Calculated properties

formula & space group & case & theory & remark & result \\
\hline
gaseous Hf(CH2tBu)Cl3 & - & name: trichloro(neopentyl)hafnium & binary-encounter-Bethe (BEB) theory on G0W0 levels//ωB97X-D3(BJ) & not checked against measurements & total ionisation cross section σ$_{ion}$ for 10 eV electrons 0.0141 Å²; total ionisation cross section σ$_{ion}$ for 12 eV electrons 0.345 Å²; total ionisation cross section σ$_{ion}$ for 15 eV electrons 3.66 Å²; total ionisation cross section σ$_{ion}$ for 20 eV electrons 10.7 Å²; total ionisation cross section σ$_{ion}$ for 30 eV electrons 20.1 Å²; total ionisation cross section σ$_{ion}$ for 50 eV electrons 27.4 Å² \\
AlMo$_3$ & Pm$\bar{3}$n, cubic & Ru-on-Al substitution & r²SCAN & not checked against measurements & Ru impurity formation energy, referenced to bulk Ru and bulk Al 1.74 eV \\
α-cristobalite SiO$_2$(101) surface with 4.9 single silanol groups/nm² & - & reaction O-H* + Sn(OMe)4 → O-Sn(OMe)3* + MeOH (first ligand exchange), in-plane supercell area of 1.63 nm² & transition-state theory on HSE06-D3(BJ)//r²SCAN+rVV10 & r2SCAN+rVV10 missed its lab check on barriers; the products lie above the transition state & lg(k/s⁻¹) for passage over the barrier from the adsorbed state at 100 °C 7.9; lg(k/s⁻¹) for passage over the barrier from the adsorbed state at 200 °C 8.8; lg(k/s⁻¹) for passage over the barrier from the adsorbed state at 300 °C 9.4; lg(k/s⁻¹) for passage over the barrier from the adsorbed state at 400 °C 9.9 \\
the gas-phase ion-pair formation e⁻ + NiF(iPr-amd) → NiF⁻ + iPr-amd⁺ (rearranged) + e⁻ & - & iPr-amd: N,N'-diisopropylacetamidinato & PBE0-D3(BJ)//ωB97X-D3(BJ) & not checked against measurements; a ground state's spin is unsure & reaction threshold energy from thermochemistry at 0 K 8.04 eV \\
non-crystalline In-Ga oxide of metal composition In:Ga = 2:1 & - & O atom (neighbours Ga at 1.90 Å (which has 4 O), In at 2.10 Å (5 O), In at 2.21 Å (5 O)), defect-free, melt-quenched sample 3 & LAK ΔSCF on r²SCAN geometries & not checked against measurements; a learned potential made the glass & oxygen 1s core-level binding energy minus its mean value in the film without defects -0.09 eV \\
cubic yttria & Ia$\bar{3}$, cubic & pair made of a H interstitial defect and a H interstitial defect, charge +1, spin 1/2, about C1 symmetry, nucleus: O with 4 Y at 2.21 to 2.33 Å, 2.55 Å from the atom with the most spin & r²SCAN on HSE06 geometries & this charge is never the stable one; in a test radical the isotropic part was over 25% off the all-electron value & ¹⁷O isotropic hyperfine coupling constant -13.9 MHz; uniaxial hyperfine constant b of the oxygen-17 nucleus (A∥ = a + 2b) -9.30 MHz \\
a-In–Ga–Zn–O with cation ratio In:Ga:Zn = 1:4:1 & - & Zn atom (bonded to 4 O; to 5 O without the defect; 2.21 Å from the defect) at an O vacancy (charge 0; the missing O was bonded to 2 Ga and 1 Zn; nearest metals Ga at 1.5 Å, Ga at 1.6 Å, Zn at 2.2 Å, Zn at 3.6 Å and Zn at 3.6 Å) & r²SCAN & such values missed their lab check; a learned potential made the glass & ⁶⁷Zn quadrupole coupling constant (C_Q) 21.1 MHz; η$_Q$ 0.34 \\
a-In–Ga–Zn–O with cation ratio In:Ga:Zn = 2:1:1 & - & In atom (bonded to 6 O; 3.78 Å from the defect) at an O vacancy with one H 2.6 Å away (charge -1; as H on metal; the missing O was bonded to 3 In; the metals nearest to the vacant site are In at 1.7 Å, In at 1.8 Å, In at 2.3 Å, In at 3.1 Å and Ga at 3.4 Å) & HSE06 on r²SCAN geometries & such values missed their lab check, which had only other elements; a learned potential made the glass; it may ionize in a larger cell; metals trap two of the electrons, and in HSE06 such forms are almost never as stable as charge +1 & C_Q(¹¹⁵In) 111 MHz \\
ligand-exchange intermediate for CuI(g) + Al(CH$_3$)$_2$Cl(g) → CuCl(g) + Al(CH$_3$)$_2$I(g) & - & singlet spin state, old bonds retained alongside the new & r²SCAN-D4//ωB97X-D3(BJ) & not checked against measurements & ΔH(298 K) relative to separated reactants -157.8 kJ/mol \\
CoH(PF$_3$)$_4$ adsorbed on H-precovered (8.1 nm⁻²) Si-terminated CoSi$_2$(111) & - & in-plane cell area 1.49 nm² & RPBE//rev-vdW-DF2 & the same calculation in rev-vdW-DF2 missed its lab check on clean surfaces; the layer has a lower arrangement that the search missed & adsorption energy, with more negative values meaning stronger binding 0.12 eV; change in adsorption energy relative to the clean surface (positive = weaker binding) -0.15 eV \\
cobalt monosilicide & P2$_1$3, cubic & isolated 1.75 nm thick (100) slab, 32 atomic planes, top and bottom both Co/Si-terminated, each 0.87 Å from the next Co/Si layer inward as cut, ordered overlayer of 5.2 H adatoms per nm² on the upper surface & r²SCAN & magnetic here, unlike the bulk, perhaps spuriously & relaxed interlayer distance between layers 1 and 2 from the top 0.046 Å; relaxed interlayer distance between layers 2 and 3 from the top 0.711 Å; relaxed interlayer distance between layers 3 and 4 from the top 0.187 Å \\
bare (11$\bar{2}$0) face of 4H-SiC & - & C atom (bonded to 2 H, O and C) of intact adsorbed EtOH, surface concentration Γ = 0.93 nm⁻² & HSE06 ΔSCF on r²SCAN+rVV10 geometries & not checked against measurements; at best metastable, as a reacted form is lower; less sure, as electrons probably drifted into a level that the hole pulls down & ΔBE C 1s vs. C bonded to 2 H, O and C in EtOH(g) -0.04 eV \\
reaction SiH3CH3* → CH3* + SiH3* on Si-terminated PtSi(011) (axes b < a < c) precovered with 3.8 CH2CHCH2 per nm² & - & in-plane cell area 1.58 nm² & r²SCAN+rVV10//rev-vdW-DF2 & the same calculation in rev-vdW-DF2 missed its lab check on clean surfaces' barriers; the barrier may be too high, as the path starts above the reactants' lowest state & activation energy from the adsorbed reactant 2.35 eV; reverse activation barrier from the separately adsorbed products 2.86 eV; transition-state energy referenced to the vapor-phase reactant 1.96 eV; TS energy shift, covered minus clean surface, gas-referenced 1.13 eV \\
Si-C bond-breaking step in wet etching of low-k SiCOH (modeled by the Si(OSiH$_3$)(OH)$_2$-CH$_3$ cluster) by H$_3$PO$_4$ in water & - & microsolvated by 3 additional H2O, c(etchant) = 1 mol/L, direct path without an adduct & ωB97M-V/SMD//B3LYP-D4 & this method missed its lab check; the change with temperature is unreliable; a lower path may exist & Δ‡G at 80 °C (greatest increase from the reactants or any preceding local minimum) 192.2 kJ/mol; log₁₀(k$_{TST}$/s⁻¹) per bond (80 °C, [etchant] = 1 M) -15.6; Δ‡G at 160 °C (greatest increase from the reactants or any preceding local minimum) 209.2 kJ/mol; log₁₀(k$_{TST}$/s⁻¹) per bond (160 °C, [etchant] = 1 M) -12.3 \\
a-Al$_2$O$_3$/a-InGa$_3$Zn$_2$O$_8$ stack & - & Al atom (bonded to 5 O at 1.78 to 2.02 Å; 4.0 Å from the defect's centre; 0.1 Å into the amorphous InGa3Zn2O8 from the interface) at an O vacancy with added S (charge +6; 0.3 Å into the amorphous InGa3Zn2O8 from the interface) in a stack & r²SCAN ΔSCF on HSE06 geometries & atoms' shifts narrowly missed their lab check; one small model of the interface; includes a wider rearrangement of the stack; an unsure alignment; atoms move off their sites; the passivant doesn't stay bonded at the defect; the frozen core made Al's shifts 12% off in test molecules & ΔE$_B$(Al 2p) relative to the same atom in the defect-free system 1.05 eV \\
perovskite-phase CaTiO$_3$ with Sr occupying 1 of the Ca sites and Hf occupying 1 of the Ti sites in 8 formula units & - & single stress-free SQS, space group P1, pseudocubic axes a ≤ b ≤ c, single-domain response at 0 K and constant strain & DFT-LDA & the same calculation in r2SCAN+rVV10 missed its lab check; the perovskite cell's tilts and polarity may come from its cation order; the cell is polar, so this may be a frozen ferroelectric's response; r2SCAN+rVV10 overestimates undoped CaTiO3's permittivity & lowest principal static dielectric constant 113; middle principal value of the diagonalised static permittivity tensor 222; largest principal zero-frequency dielectric constant 265 \\
β-Si3N4(0001) with 6.0 NH2 and 6.0 NH per nm² & - & band of the symmetric Si-N stretch of NH bonded to two Si (mixed with the rock of CH3 bonded to Si; symmetric Si-C stretch of CH3 bonded to Si; one mode per cell) at the reacting site after the step N-H* + SiMe3Cl → N-SiMe2Cl* + CH4, 1.5 nm² cell & r²SCAN+rVV10 & the product may have lower forms; less sure, as it couples to atoms that were held & relative weight of the specified vibration in the band 29 % \\
normally bonded Si-Si pair close to the interface in SiO$_2$-on-Si(001) model 3 & - & 1.6 Å into the Si from interface 1, total charge 0, reaction: Si-Si + H2S → Si-SH + H-Si & RPBE + transition-state theory with a kT/h prefactor & one path at one site in one model; an end point may not be fully relaxed; more than one step, with one saddle converged; not checked against measurements & decadic logarithm of the forward rate constant in 1/s, corrected for zero-point energy, at 125 °C -12.2; decadic logarithm of the forward rate constant in 1/s, corrected for zero-point energy, at 400 °C -1.7 \\
a-Al$_2$O$_3$ functionalized with OH at 7.2 groups/nm² & - & C atom (bonded to 3 H and C; 2.3 Å above the adsorbate-free surface's top heavy atom) of intact adsorbed Hf(NEtMe)4, surface concentration Γ = 0.45 nm⁻² & r²SCAN on r²SCAN+rVV10 geometries & one small patch, and a learned potential made the glass; the surface is metastable, as it has a lower form; at best metastable, as a reacted form is lower & C Bader charge (ground state) -0.04 e; final-state Bader charge of C, including the core-hole charge -1.13 e; core-hole-induced increase in the adsorbate's Bader electron count (overestimates CT) 0.06 \\
reaction Zr(N(CH3)2)3Cp(g) + 2 SiH3CH3(g) → ZrSi2(s) + 3 CH3NCH2(g) + 7/2 C2H4(g) + 3 H2(g) & - & - & RPBE//rev-vdW-DF2 & this method missed its lab check, putting depositions too far uphill & electronic energy of reaction 4.49 eV; Gibbs free energy of reaction at 200 °C and 1 bar partial pressure of each gas -0.29 eV; Gibbs free energy of reaction at 300 °C and 1 bar partial pressure of each gas -1.18 eV; Gibbs free energy of reaction at 400 °C and 1 bar partial pressure of each gas -2.08 eV \\
niobium disilicide & P6$_2$22, hexagonal & vacancy-mediated migration of K, Si sublattice, paired with V_Si, rich limits at the elemental references or the onset of spontaneous vacancy formation, other compounds not considered & optB86b-vdW on r²SCAN geometries & the same calculation in r2SCAN missed its lab check; diffusion in real samples may be far faster & E$_a$ for diffusion, equilibrium c$_v$, Nb-rich 1.92 eV; E$_a$ for diffusion, equilibrium c$_v$, Si-rich 2.72 eV \\
a-In–Ga–Zn–O with cation ratio In:Ga:Zn = 3:1:2 & - & O atom (neighbours Ga at 1.86 Å (which has 4 O), In at 2.08 Å (6 O), In at 2.20 Å (6 O); 2.85 Å from the defect) at an O vacancy holding one H (charge -1; as H on metal; the missing O was bonded to 1 In, 1 Ga and 2 Zn; nearest metals Ga at 2.0 Å, Zn at 2.1 Å, Zn at 2.1 Å, In at 2.5 Å and Ga at 3.3 Å) & r²SCAN & such values missed their lab check; a learned potential made the glass; it may ionize in a larger cell; metals trap two of the electrons, and in HSE06 such forms are almost never as stable as charge +1 & ¹⁷O NMR quadrupolar coupling parameter C_Q -4.41 MHz; η$_Q$ 0.67 \\
clean Ir(111) & - & C atom (in C11H10Co2O5; bonded to O and Co; one of 3 alike) of the adsorbed product of the step CCTBA → CO* + C11H10Co2O5* (CCTBA dissociates at its Co-C bond), surface concentration Γ = 0.98 nm⁻² & r²SCAN+rVV10 & the product may have lower forms & bond length d(C-O) 1.14 Å; bond length d(C-Co) 1.77 Å; perpendicular height above the outermost heavy atom of the adsorbate-free substrate 5.5 Å \\
fluorine-terminated m-HfO$_2$($\bar{1}$11) with a F surface density of 18.3 nm⁻² & - & reaction Hf(py)* + pyridine(g) → Hf(py)2* (py = pyridine) at a top Hf atom (originally bonded to 6 F; already out on the surface, 6.3 Å from its lattice site), for a reconstructed variant of the surface, lateral cell area 1.31 nm² & rev-vdW-DF2//r²SCAN+rVV10 & not checked against measurements; crowded by its periodic images; the surface has many rebuilt forms, and lower ones may exist; the surface is metastable, as it has a lower form & ligand uptake energy (negative = exothermic) -1.67 eV \\
AlGa$_7$As$_8$ & F$\bar{4}$3m, cubic & K interstitial defect, ordered compound, μ$_i$ set to the pure elements & rev-vdW-DF2 with HSE06 band edges & a lower state may be missing; not checked against measurements & energy of defect formation with the Fermi level at the gap centre 2.26 eV; defect charge state q (E$_F$ at midgap) 1 e \\
reaction Ru(dmbd)(CO)3(g) + Al(C2H5)3(g) → RuAl(s) + dmbd(g) + 3 C2H4(g) + 3 CO(g) + 3/2 H2(g) & - & dmbd: 2,3-dimethylbutadiene & rev-vdW-DF2 & this method missed its lab check, putting depositions too far uphill & electronic energy of reaction 4.26 eV; Gibbs free energy of reaction at 200 °C and 1 bar partial pressure of each gas -0.58 eV; Gibbs free energy of reaction at 300 °C and 1 bar partial pressure of each gas -1.46 eV; Gibbs free energy of reaction at 400 °C and 1 bar partial pressure of each gas -2.33 eV \\
purple plague & Fm$\bar{3}$m, cubic & Hf-on-Al substitution & RPBE on r²SCAN geometries & not checked against measurements & Hf impurity formation energy, referenced to bulk Hf and bulk Al 0.68 eV \\
gaseous SnCl2(NEtMe) & - & name: dichloro(ethylmethylamido)tin & G0W0@ωB97X-D3(BJ)//ωB97X-D3(BJ) & not checked against measurements & electron binding energy of occupied level 7, numbered downward from the highest with degenerate levels taken together 11.4 eV; electron binding energy of occupied level 8, numbered downward from the highest with degenerate levels taken together 11.9 eV; electron binding energy of occupied level 9, numbered downward from the highest with degenerate levels taken together 12.1 eV; electron binding energy of occupied level 10, numbered downward from the highest with degenerate levels taken together 12.4 eV; electron binding energy of occupied level 11, numbered downward from the highest with degenerate levels taken together 13.5 eV; electron binding energy of occupied level 12, numbered downward from the highest with degenerate levels taken together 14.0 eV \\
hydrogen-passivated Si(100)-2×1 surface with one H bonded to each dimer Si atom & - & reaction Si-H* + Ge(OEt)4 → Si-Ge(OEt)3* + EtOH (ligand exchange on a hydrogen-ended surface), in-plane supercell area of 1.18 nm² & r²SCAN+rVV10 & crowded by its periodic images & TS bond length of the new H-O bond 1.08 Å; TS bond length of the new Ge-Si bond 3.29 Å; TS bond length of the scissile Si-H bond 2.04 Å; TS bond length of the scissile Ge-O bond 1.92 Å \\
aluminium fluoride & - & Al primary knock-on atom (PKA), 176-atom α-AlF$_3$ supercell at 0 K, 6-fold F-coordinated recoil atom, direction ≈ [11$\bar{2}$0] + 3°, 38° to the nearest bond, b = 0.2 Å for the Al atom 4.8 Å ahead, one trajectory, T$_{recoil}$ = 61.6 eV & r²SCAN molecular dynamics & - & excess potential energy over the defect-free crystal at t = 36.44 fs 30.68 eV; excess potential energy over the defect-free crystal at t = 53.77 fs 37.27 eV; excess potential energy over the defect-free crystal at t = 81.64 fs 39.45 eV; excess potential energy over the defect-free crystal at t = 121.73 fs 35.95 eV; excess potential energy over the defect-free crystal at t = 180.29 fs 31.24 eV; excess potential energy over the defect-free crystal at t = 272.61 fs 26.62 eV \\
monoclinic hafnia & - & pair made of a C-on-O substitution and a Sc-on-Hf substitution, charge 0, at a 3-fold site of O, C1 symmetry, local vibrational mode: the only one, mainly a stretch of O-C & HSE06 at r²SCAN's lattice & its lab check passed, but had no case like this & harmonic frequency ω 1092 cm-1 \\
Cu$_2$O bulk & Pn-3m & etch reaction 1/2 Cu2O(s) + HCl(g) + pyridine(g) → CuCl(py)(g) + 0.5 H2O(g) (py = pyridine) & rev-vdW-DF2//r²SCAN+rVV10 & only r2SCAN+rVV10 has a lab check's verdict & overall ΔE per removed atom -0.53 eV \\